rearranged surface-fluorinated m-ZrO2(-111) slab bearing F, with HF adsorbed at an areal density of 6.0 nm⁻², surface unit cell of 1.33 nm² | r2SCAN+rVV10 (remark: a rebuilt layer, which a real surface needn't reach; from a provisional projection) | mean ICOHP of the intact back bonds to F, O before the modification (surface Zr bonded to 1 F of the added atoms) -3.47 eV | mean ICOHP of the intact back bonds to F, O after the modification (surface Zr bonded to 1 F of the added atoms) -3.72 eV
the gas-phase reaction Ge(OMe)4 + H2O → Ge(OH)(OMe)3 + MeOH | transition-state theory on ωB97M-V//PBE0-D3(BJ) (remark: not checked against measurements; the barrier from the reactants' complex may be much higher) | log10 of the rate per molecule in s⁻¹ under 100 Pa of the co-reactant (200 °C) -4.1 | log10 of the rate per molecule in s⁻¹ under 100 Pa of the co-reactant (300 °C) -3.0 | log10 of the rate per molecule in s⁻¹ under 100 Pa of the co-reactant (400 °C) -2.2
quartz (SiO2) in P3_221, sodium–carbon defect pair (Na_i–C_Si), charge +1, C1 symmetry, local vibrational mode: the 4th highest of 5, in a phonon gap | r2SCAN (remark: its lab check passed, but had no case like this) | isotope shift of the harmonic wavenumber (¹³C in place of ¹²C at the defect's C) -14.4 cm-1
polar orthorhombic (Pca21) HfO2 with La on 12.5% of the cation sites and compensating vacancies on 3.12% of the O sites, with the dopants clustered on neighbouring sites, stress-free, Hf28La4O62 cell | HSE06 (remark: not checked against measurements; the polar phase is strongly distorted) | lattice constant a 5.263 Å | lattice constant b 5.130 Å | lattice constant c 5.179 Å
isolated neutral P–Au diatomic system, lowest-energy state found, zero impact parameter, as a function of c.m. collision energy | scalar-relativistic r2SCAN (remark: not checked against measurements) | distance of closest approach (at 1 eV) 1.713 Å | distance of closest approach (at 3 eV) 1.645 Å | distance of closest approach (at 10 eV) 1.498 Å | distance of closest approach (at 30 eV) 1.301 Å | distance of closest approach (at 100 eV) 1.054 Å | distance of closest approach (at 300 eV) 0.828 Å
an O vacancy near the interface of GeO2 on Ge(001), 4.9 Å into the amorphous GeO2 from interface 2, at a site bonded to 2 Ge | HSE06 (remark: one site in one model) | net spin moment (charge state -1) 1 μB | shortest distance across the vacancy, Ge-Ge (charge state -1) 3.31 Å | largest Hirshfeld spin of one atom, on Ge (charge state -1) 0.39 μB
diamond (C), potassium at an interstitial site | r2SCAN | distance from the K atom to its nearest neighbour, C (charge +1) 1.81 Å | distance from the K atom to its nearest neighbour, C (charge 0) 1.81 Å
amorphous InGaZnO4 of low density (5.53 g/cm³), Zn atom (bonded to 3 O at 1.82 to 2.06 Å), defect-free, quenched sample 2 | HSE06 on r2SCAN geometries (remark: such values missed their lab check; a learned potential made the glass) | quadrupole coupling C_Q of ⁶⁷Zn -53.3 MHz
gaseous W(O)Me⁻, triplet, anion of: methyloxotungsten | B2GP-PLYP-D3(BJ)//ωB97X-D3(BJ) (remark: the singlet is spin-contaminated, so the true gap is probably about twice this) | electronic energy of the singlet relative to the triplet 0.26 eV
face-centered cubic Rh, copper–vacancy pair moving on the rhodium sublattice, path: the lowest for long-range travel | RPBE (remark: a rival form or path lies close; the same calculation in PBEsol missed its lab check) | migration volume (positive if pressure raises the barrier) 2.2 Å³ | slope of the migration barrier with tensile biaxial strain in the (111) plane (minimum over orientations) -61 meV/% | slope of the migration barrier with tensile biaxial strain in the (111) plane (maximum over orientations) -44 meV/% | slope of the migration barrier with tensile strain under uniaxial stress along [100] (minimum over orientations) -100 meV/% | slope of the migration barrier with tensile strain under uniaxial stress along [100] (maximum over orientations) 30 meV/%
the reaction Al(N(CH3)2)2(CH3O)* → Al(N(CH3)2)(CH3O)* + N(CH3)2* on Al-terminated Al3Ta(110) | rev-vdW-DF2 | Al-N distance in the transition state (breaking bond) 2.97 Å | magnitude of the transition state's imaginary frequency (rigid slab) 146 cm-1 | zero-point correction to the forward barrier -0.07 eV
gas-phase ZrOI fragmenting into ZrO and atomic iodine | PBE0-D3(BJ)//ωB97X-D3(BJ) (remark: not checked against measurements; a ground state's spin is unsure) | bond dissociation energy at 0 K 3.50 eV